the reaction AlH3(N(CH3)3)* → AlH3* + N(CH3)3* on Mo(110) precovered with 5.3 Br per nm², 1.12 nm² cell by optB88-vdW//rev-vdW-DF2 (remark: the same calculation in rev-vdW-DF2 missed its lab check on clean surfaces' barriers; the layer rearranges into a higher form than its reference, and a lower one may exist; the clean surface was searched harder than the layer; only an estimate, as no saddle converged) => transition-state energy relative to that on the clean surface, both referenced to the gas phase 1.03 eV
reaction chd* → cyclo[CH2CHCHCHCHCH]* + H* on Ir(111) precovered with 1.9 (EtCp) per nm², 1.61 nm² cell, chd: 1,3-cyclohexadiene by r²SCAN+rVV10//rev-vdW-DF2 (remark: the same calculation in rev-vdW-DF2 missed its lab check on clean surfaces' barriers; the clean surface's cell may differ in width) => transition-state energy relative to that on the clean surface, both referenced to the gas phase 0.54 eV
RuOF₄* + Si* → RuOF₃* + SiF* on Ru(0001) (11.8 Si/nm² precoverage), lateral cell area: 1.02 nm² by rev-vdW-DF2 (remark: this method missed its lab check on clean surfaces' barriers; the layer has a lower arrangement that the search missed; the barrier may be too high, as the path starts above the reactants' lowest state; the surface itself rearranges; the layer rearranges into a higher form than its reference, and a lower one may exist; only an estimate, as no saddle converged) => transition-state energy relative to that on the clean surface, both referenced to the gas phase -0.69 eV
reaction Rh(EtCp)(cod)* → Rh(cyclo[CH2CH2CHCHCH2CHCHCH])(EtCp)* + H* on Rh(111) precovered with 7.6 O per nm², 1.57 nm² cell, cod: 1,5-cyclooctadiene by r²SCAN+rVV10//rev-vdW-DF2 (remark: the same calculation in rev-vdW-DF2 missed its lab check on clean surfaces' barriers; the layer has a lower arrangement that the search missed; the layer rearranges into a higher form than its reference, and a lower one may exist; the search may have missed a lower arrangement of the layer; the slab's lower magnetic state isn't used; it binds differently on the clean surface) => transition-state energy relative to that on the clean surface, both referenced to the gas phase 0.51 eV